Computed values

| Crystal | System | Method | Remark | Result |
|---|---|---|---|---|
| a-Al<sub>2</sub>O<sub>3</sub> with an OH site density of 7.2 sites/nm² | reaction [C11H19O2]* + Mo(CO)6 → [C11H19O2]Mo(CO)5* + CO at a full inhibitor layer of 2,2,6,6-tetramethyl-3,5-heptanedione (enol) (bound by Hthd + OH* → C11H19O2* + H2O; 1.8 per nm²), less one molecule per cell,, simulation cell cross-section 1.11 nm² | r2SCAN+rVV10 | one patch of a glass that a learned potential made; the slab has a lower form | reacting Mo–O bond distance at the saddle point 2.97 angstrom; reacting Mo–C bond distance at the saddle point 3.13 angstrom |
| amorphous Si3N4 with 4.3 NH2 and 4.3 NH per nm² | reaction [C2H3O2]* + Mo(cht)(CO)3 → [C2H3O2]Mo(cht)(CO)2* + CO (Mo(cht)(CO)3 = tricarbonyl(cycloheptatriene)molybdenum) at a full inhibitor layer of acetic acid (bound by AcOH + NH2* → C2H3O2* + NH3; 4.3 per nm²), 1.16 nm² cell | r2SCAN+rVV10 | an unconfirmed saddle; one patch of a glass that a learned potential made; the slab has a lower form | reacting Mo–O bond distance at the saddle point 2.38 angstrom; reacting Mo–C bond distance at the saddle point 2.71 angstrom |
| amorphous SiO2 with 4.1 OH per nm² | reaction [C2H3O2]* + MoO2Cl2 → Cl* + [C2H3O2]MoO2Cl at a full inhibitor layer of acetic acid (bound by AcOH + OH* → C2H3O2* + H2O; 3.4 per nm²), 1.45 nm² cell | r2SCAN+rVV10 | an unconfirmed saddle; one patch of a glass that a learned potential made; the slab has a lower form | reacting Mo–O bond distance at the saddle point 2.64 angstrom; reacting Cl–Si bond distance at the saddle point 2.81 angstrom; reacting Mo–Cl bond distance at the saddle point 2.42 angstrom; reacting O–Si bond distance at the saddle point 2.01 angstrom |
| bare W(110) | reaction [C2H3O2]* + Mo(CO)6 → [C2H3O2]Mo(CO)5* + CO at a full inhibitor layer of acetic acid (bound by AcOH → C2H3O2* + ½ H2; 7.4 per nm²), 1.48 nm² cell | r2SCAN+rVV10 | - | reacting Mo–O bond distance at the saddle point 3.16 angstrom; reacting Mo–C bond distance at the saddle point 2.99 angstrom |